Task: estimate the DFT-r2SCAN result for CsSrBr₃ (#62).
Answer: mean atomic volume 39.3 Å3/atom

Task: estimate the r2SCAN+D3(BJ)-ATM result for NaLiI6O16 (P-4) (+1.6% biaxial strain in the (100) plane, other dimensions held).
Answer: directional harmonic mean hole mass ⟨1/mh*⟩⁻¹ 2.814 mₑ

Task: estimate the HSEsol result for a two-dimensional structure of CrPCl (+3% uniaxial strain in its plane, at right angles to a shortest lattice vector) (remark: doubtful).
Answer: VBM depth below vacuum 6.95 eV

Task: estimate the DFT-r2SCAN result for ordered Hf₀.₅Ti₀.₅N (#59) (on the lattice of HfZrN2).
Answer: electronic density of states near the Fermi level (within about 0.2 eV) 0.341 states/eV per atom

Task: estimate the DFT-PBE result for CuInSTe (#24).
Answer: mean atomic volume 26.3 Å3/atom

Task: estimate the PBE+SOC result for CaCdAsI (#25) (remark: doubtful).
Answer: directional harmonic mean hole mass ⟨1/mh*⟩⁻¹ 2.028 mₑ

Task: estimate the DFT-PBEsol result for Fe₅Co₂MnNi₂ (#123).
Answer: a 2.850 angstrom, c-axis lattice parameter 13.48 angstrom, ρ 8.640 g/cm^3, mean nearest-neighbor separation 2.416 angstrom, shortest Mn–neighbor distance in the first coordination shell 2.424 angstrom and distance from Mn to its farthest first-shell neighbor 2.850 angstrom

Task: estimate the DFT-PBEsol result for La₂ScIn₉ (#164) (+2% biaxial strain in the (0001) plane).
Answer: perpendicular strain ε⊥ along the (0001) normal -1.459 %